First-principles data

crystal & space group & method & result \\
\hline
monoclinic Ag6ZnAl3 & P21/m & r2SCAN meta-GGA & electrons per atom (filled shells, Ag 4d) 9.8; band centre from the Fermi level (filled shells, Ag 4d) -5.48 eV; electrons per atom (filled shells, Zn 3d) 10; band centre from the Fermi level (filled shells, Zn 3d) -7.79 eV; electrons per atom (filled shells, Al 3p) 2.6; band centre from the Fermi level (filled shells, Al 3p) -3.94 eV \\
monoclinic Cs3La2PuSe6 & C2/m & HSE06 hybrid DFT & theoretical band gap 2.4 eV \\
tetragonal NiPdZn2 & P4/mmm & r2SCAN meta-GGA & absorption of a small sphere in water (400 to 700 nm) 23 μm²/μm³; absorption of a small sphere in water (700 to 1350 nm) 5.4 μm²/μm³ \\
rhombohedral EuOF & - & r2SCAN meta-GGA & electrons per atom (filled shells, F 2p) 5.5; band centre from the valence band top (filled shells, F 2p) -4.56 eV \\
tetragonal NdRhSi3 & I4mm & r2SCAN meta-GGA & mean interband ε2 from 800 to 2500 nm 32 \\
δ-Ce11O20 & - & r2SCAN+U & formation energy -3.8 eV/atom \\
tetragonal Zr4MnZn3 & P4/mmm & r2SCAN meta-GGA & field gradient Vzz (Mn) -1.32 ×10²¹ V/m²; field gradient's asymmetry (Mn) 0.00; quadrupole coupling size (Mn) 10.6 MHz; highest NQR line (Mn) 3.17 MHz \\
cubic Ba2CaCrO6 & Fm-3m & r2SCAN meta-GGA & field gradient Vzz (Ba) 0.00 ×10²¹ V/m²; field gradient Vzz (Ca) 0.00 ×10²¹ V/m²; field gradient Vzz (Cr) 0.00 ×10²¹ V/m²; field gradient Vzz (O) 2.52 ×10²¹ V/m²; field gradient's asymmetry (O) 0.00; quadrupole coupling size (O) 1.56 MHz \\
Bi2InCrO6 & P21/c & r2SCAN+U & bulk modulus 168 GPa \\
monoclinic La2Ru2Al & C2/c & r2SCAN meta-GGA & nearest neighbours (Ru–Al) 2.58 Å; nearest neighbours (La–Ru) 2.59 Å \\
Y2Mn3FeSi4 & P-4m2 & r2SCAN meta-GGA & bulk modulus 97 GPa \\
mullite-type Al8O5(BO4)(BO3)3 & - & r2SCAN meta-GGA & elastic constant (C44) 104 GPa; elastic constant (C55) 96.1 GPa; elastic constant (C66) 102 GPa; elastic constant (C15) -7.4 GPa; elastic constant (C25) 5.0 GPa; elastic constant (C35) -13.2 GPa \\
rhombohedral Li16Nb2ON8 & R-3 & r2SCAN meta-GGA & field gradient Vzz (Nb) 1.05 ×10²¹ V/m²; field gradient's asymmetry (Nb) 0.00; quadrupole coupling size (Nb) 8.10 MHz; highest NQR line (Nb) 1.35 MHz; field gradient Vzz (O) -0.83 ×10²¹ V/m²; field gradient's asymmetry (O) 0.00 \\
monoclinic SrMg9Ga3 & C2/m & r2SCAN meta-GGA & mean Bader basin volume (Sr) 21.9 Å³; mean Bader basin volume (Mg) 12.6 Å³; mean Bader basin volume (Ga) 47.9 Å³ \\
triclinic Na2CeCrF8 & P-1 & r2SCAN+U & magnetisation 0.28 T \\
orthorhombic BaHfCuAs3 & Cmcm & r2SCAN meta-GGA & interband ε2 (3 eV) 12; interband ε2 (5 eV) 8.5 \\
tetragonal HfAu2Zn & P4/mmm & r2SCAN meta-GGA & magnetisation 0.11 T; spin polarisation at Fermi level 21 % \\
monoclinic C16H12CdN2O8 & P2/c & r2SCAN+rVV10 & theoretical least direct gap 2.76 eV \\
tetragonal LaCuP2 & P4/nmm & r2SCAN meta-GGA & colour CIELAB (L*) 67; colour CIELAB (a*) 2; colour CIELAB (b*) -4; colour CIELAB (C*) 4 \\
Ca[B(OH)4]2·2H2O & P2/c & r2SCAN+rVV10 & formation energy -1.6 eV/atom \\
orthorhombic ScNb2B4 & Immm & r2SCAN meta-GGA & interband ε2 (3 eV) 16; interband ε2 (5 eV) 10 \\
Sc2Ru2Ga & Immm & r2SCAN meta-GGA & states at the Fermi level 0.56 per eV per atom \\
monoclinic La2YScP4 & P2/m & r2SCAN meta-GGA & shear modulus 53.3 GPa; Young's modulus 132 GPa; Poisson ratio 0.24; density 4.57 g/cm³; hydrostatic bulk modulus 83.5 GPa; universal anisotropy index 0.42 \\
trigonal Ag5Pb2O6 & P-31m & r2SCAN meta-GGA & shear modulus 18.3 GPa; Young's modulus 51.9 GPa; Poisson ratio 0.42; density 8.80 g/cm³; hydrostatic bulk modulus 105 GPa; universal anisotropy index 2.6 \\